First-principles data

[hybrid DFT (HSE06)] ZnGa4P4S in R3m: a-axis lattice constant = 3.860 Å, unit-cell edge length c = 47.36 Å, ρ = 4.079 g/cm³, average nearest-neighbour interatomic distance = 2.345 Å
[PET-MAD-S 1.6 (machine-learned potential)] Ca3PBr3 in Pm-3m, No. 221: lowest optical phonon frequency at Γ (imaginary shown as negative) = 44.85 cm^-1, mean phonon thermal conductivity κph at a temperature of 300 K = 2.449 W m⁻¹ K⁻¹, isotropic average of the lattice thermal conductivity tensor at room temperature in the absence of isotopic disorder = 2.477 W m⁻¹ K⁻¹
[DFT (r2SCAN)] RuCu in P4mm: c-axis resistivity scaling figure of merit (ρ0λ) = 19.90 10⁻¹⁶ Ω m²
[DFT (PBEsol)] CaNaAsO4 in I-4, No. 82: shear modulus (VRH average) = 11.10 GPa, aggregate Young's modulus Y (VRH) = 30.33 GPa, single-crystal elastic constant C11 = 63.50 GPa, single-crystal elastic constant C12 = 34.85 GPa, single-crystal elastic constant C13 = 30.16 GPa
[MACE-MPA-0 (machine-learned potential)] Al3GaN2P2 in Cmm2, No. 35: B0 = 111 GPa
[DFT (r2SCAN)] LiAgRh4 in Pmmm, No. 47, +1.2% shear strain between [010] and [001] (remark: without LO-TO splitting): highest optical phonon frequency at Γ = 525 cm^-1
[rVV10] NbReMo2Se8 in Pmm2, -1.5% biaxial strain in the (010) plane: lowest optical phonon frequency at Γ (imaginary shown as negative) = 26.01 cm^-1
[PET-MAD-S 1.6 (machine-learned potential)] AlHg2CuTe4 in I-4, No. 82: B0 = 46 GPa
[DFT (r2SCAN)] Al2AsSb in P-4m2: hole effective mass mh* harmonically averaged over directions = 0.224 m₀
[hybrid DFT (HSE06)] In2GaTe3 in P-3m1, +2% biaxial strain in the (0001) plane, other dimensions held: calculated energy gap = 0.00 eV
[DFT (PBEsol)] Sr6GeO8 in Fm-3m: electron band mass = 0.38 m₀
[PET-OMat-S (machine-learned potential)] Be3Zn2Se2Te3 in R3m: lowest optical phonon frequency at Γ (imaginary shown as negative) = 37.62 cm^-1
[WC] InZn2SrSi in I4mm, No. 107 (remark: doubtful: it includes the strain energy of another functional's geometry): ΔEf = -0.30 eV atom⁻¹
[MACE-MPA-0 (machine-learned potential)] AuK2Cs2Cl3 in P4/mmm, No. 123: B0 = 13 GPa
[PET-OMAD-S (machine-learned potential)] CsCl-type GaCo, at 9 GPa: shear modulus (VRH average) = 75.38 GPa, aggregate Young's modulus Y (VRH) = 203.4 GPa, single-crystal elastic constant C11 = 266.9 GPa, single-crystal elastic constant C12 = 204.7 GPa, single-crystal elastic constant C44 = 134.4 GPa, polycrystalline Poisson's ratio ν (Hill average) = 0.350
[OFR2] AlGa3La in I4mm, No. 107: mean atomic volume = 20.2 Å³/atom
[hybrid DFT (HSE06)] Nb2Mg3O8 in R-3m, No. 166: ΔEf = -2.82 eV atom⁻¹
[mBEEF] LiScSTe in P3m1 (remark: doubtful: the cell isn't fully relaxed): electron band mass = 1.36 m₀
[DFT (r2SCAN)] C4Ge3Si3 in Imm2: N(E) within ~0.2 eV of EF = 0.095 states/eV per atom
[GLLB-SC] BiYS2Se in P2/m, No. 10: electron band mass = 0.35 m₀
[r2SCAN+SOC] MgPd2Ga in Cmcm: ΔEf = -0.70 eV atom⁻¹
[DFT (r2SCAN)] HfSrO3 in Cmcm, No. 63, +3% biaxial strain in the (010) plane: mean atomic volume = 14.2 Å³/atom
[hybrid DFT (HSE06)] TiS in P63/mmc, -0.8% biaxial strain in the (10-10) plane (remark: without LO-TO splitting): highest optical phonon frequency at Γ = 362 cm^-1
[PET-MAD-S 1.6 (machine-learned potential)] GaZn2Cu in P4/mmm, No. 123: mean atomic volume = 14.2 Å³/atom
[SevenNet-l3i5 (machine-learned potential)] rock-salt BaO in Fm-3m, -2.4% biaxial strain in the (001) plane: ΔE vs. the undeformed cell = 11.21 meV atom⁻¹, mean in-plane stress σ∥ (positive = tensile) = -3.588 GPa
[revPBE0] NaBiSeTe in R3m: calculated energy gap = 2.41 eV
[PET-MAD-S 1.6 (machine-learned potential)] Cs2SI2Cl2Br2 in Fmmm, No. 69: ΔEf = -1.11 eV atom⁻¹
[DFT (LDA)] Pd3Si in Pm-3m: mean atomic volume = 13.6 Å³/atom
[PET-OMat-S (machine-learned potential)] InCdSr in C2/m, No. 12: lowest optical phonon frequency at Γ (imaginary shown as negative) = 49.76 cm^-1
[hybrid DFT (HSE06)] Sc2PN in P4/mmm, at 3 GPa: mean atomic volume = 14.8 Å³/atom
[DFT (PBEsol)] BiSc4Sb3 in Cmmm, No. 65: lowest optical phonon frequency at Γ (imaginary shown as negative) = 60.71 cm^-1
[DFT (r2SCAN)] Zn4MgTe4Se in I-4, No. 82: ΔEf = -0.70 eV atom⁻¹